With BEEF-vdW, we obtain for a neutral N interstitial in BaAg3Sb2 (P-1) (24-atom cell, from the pure elements) (remark: doubtful: it includes the strain energy of another functional's geometry) a defect formation energy of 1.30 eV.
Calculations on the neutral point defect Caᵢ in Ca₅CoO₆ (C2/m, no. 12) (36-atom simulation cell, with respect to the elemental phases) with r2SCAN meta-GGA yield a defect formation energy of 1.11 eV.
Calculations on the neutral point defect Ge_C in Ge₃Si₂C (P3m1, no. 156) (54-atom simulation cell, with respect to the elemental phases) with BEEF-vdW (remark: doubtful: it includes the strain energy of another functional's geometry) yield a defect formation energy of -1.73 eV.
With rev-vdW-DF2, we obtain for the neutral point defect Bᵢ in AgAl₅ (P3m1, no. 156) (aluminum-rich, 48 atoms/cell) (remark: doubtful: it includes the strain energy of another functional's geometry) a defect formation energy of 1.02 eV.
With r2SCAN+D4, we obtain for the neutral point defect V_Ag in Cs₂AgAs (Cmcm, no. 63) (32-atom simulation cell, with respect to the elemental phases) a defect formation energy of 1.25 eV.
Calculations on the neutral point defect V_Ti (5-fold site) in Ti₅P₃ (P6₃/mcm, no. 193) (phosphorus-rich, 32 atoms/cell) with GGA-PBEsol yield a defect formation energy of 0.47 eV.
With N12, we obtain for the neutral point defect Co_Ni in L10 CoNi (cobalt-rich, 32 atoms/cell) (remark: doubtful: it includes the strain energy of another functional's geometry) a defect formation energy of 0.00 eV.
Calculations on a neutral F interstitial in KBa2O6I (R-3) (30-atom cell, from the pure elements) with r2SCAN meta-GGA yield a defect formation energy of -0.51 eV.